Formula & Symmetry & Case & Functional & IP [eV] \\
\hline
RbAlTe₂ & I4̄2d & (110) surface plane & r²SCAN+rVV10 & 5.21 \\